Calculated properties

Compound  Symmetry  Case  Functional  Remark  Result
tetragonal IrTi2Si2  P4/mbm, no. 127  -  LDA  -  density of states within about 0.2 eV of the Fermi level 0.547 states/eV per atom
tetragonal AgCo2Zr3  P4/mmm, no. 123  -  r²SCAN  doubtful: the cells may be in different spin or electronic states, so their differences needn't come from the stated change  density of states within about 0.4 eV of the Fermi level 1.124 states/eV per atom
β′-MoO3  P21/c  Mn substituting for Mo (4-fold site), 1 in 8  DD-r2SCANH  -  theoretical gap between filled and empty levels 2.287 eV; net spin moment of the cell 1 μB; largest spin moment on one atom 1.642 μB
hexagonal Sr3BSbO3  P63/mmc, no. 194  tin replacing antimony, 1 out of 6  r²SCAN  -  substitution energy 2.31 eV
TiTa2Nb5  I4/mmm  -  r²SCAN  -  density of states within about 0.4 eV of the Fermi level 1.466 states/eV per atom
tetragonal Co6BaAs4  I4/mmm, no. 139  -  r2SCAN+SOC  -  density of states within about 0.4 eV of the Fermi level 0.615 states/eV per atom
rhombohedral Ga2In5As2Sb5  R3m, no. 160  neutral vacancy on the antimony sublattice (site 3 of 5), 42-site supercell, all Δμ = 0 relative to the elemental phases  r2SCAN+D3(BJ)-ATM  doubtful: it includes the strain energy of another functional's geometry  formation energy 2.40 eV
cubic Al8Fe5  I-43m, no. 217  tin replacing aluminum (11-fold site), 1 out of 16  r²SCAN  -  substitution energy 1.56 eV
(11-20)-oriented trigonal Ga2In2P3As surface  P3m1, no. 156  10.1-Å-thick slab  HISS  -  electron affinity 3.59 eV
hexagonal Y5Sb3  P63/mcm, no. 193  indium replacing antimony, 1 out of 12  HSE06  -  density of states within about 0.4 eV of the Fermi level 0.616 states/eV per atom
(11-20)-oriented rhombohedral GaCr2C surface  R3m, no. 160  4.2-Å-thick slab  r²SCAN  -  net magnetic moment 0.49 μB/atom
(101)-oriented tetragonal TlCo2Se2 surface  I4/mmm, no. 139  7.3-Å-thick slab  HSE06  -  theoretical band gap 0.00 eV
trigonal B4P3As  P3m1, no. 156  -  r²SCAN  -  volume 12.1 Å³/atom
trigonal Zn2AgAu2Ca  P-3m1, no. 164  -  HISS  -  density of states within about 0.4 eV of the Fermi level 0.316 states/eV per atom
Si2GeSn  Fmm2  (010) surface, 19.4 Å film, hydrogen-capped  EV93  -  ionization energy 3.99 eV
monoclinic IrMnCl6  C2, no. 5  two-dimensional (2D) nanosheet, 1L nanosheet  r2SCAN+rVV10  -  net magnetic moment 0.50 μB/atom
orthorhombic Ba3SiO  Imma, no. 74  neutral vacancy on the barium sublattice (site 1 of 2), 30-site supercell, all Δμ = 0 relative to the elemental phases  HSE06  doubtful: it includes the strain energy of another functional's geometry  formation energy 2.18 eV
monoclinic MgGeO3  P21/m, no. 11  -  r2SCAN+rVV10  -  hole mass (harmonic mean over directions) 3.114 m_e
(101)-oriented tetragonal Sc2Ge surface  P4/nmm, no. 129  10.6-Å-thick slab  HSE06  -  theoretical band gap 0.00 eV
YRh2Ga2  P4/nmm  -  PET-OMAD-S (machine-learned potential)  -  volume 17.4 Å³/atom
orthorhombic ordered Cd0.75Zn0.25Te  Pmc21, no. 26  -  HSE06  -  lattice constant a 4.554 Å; lattice constant b 15.82 Å; lattice constant c 7.480 Å; density 5.626 g/cm³; mean distance to the nearest neighbour 2.754 Å; shortest distance between two atoms 2.663 Å
tau-AlMn  -  cadmium replacing aluminum, 1 out of 16  HSE06  doubtful  net spin moment of the cell 59.93 μB
(010)-oriented orthorhombic VMgO3 surface  Cmcm, no. 63  15.2-Å-thick slab  LDA  -  electron affinity 4.04 eV
orthorhombic RuMo2Nb3  Cmmm, no. 65  -  PBEsol  -  elastic Debye temperature 415.0 K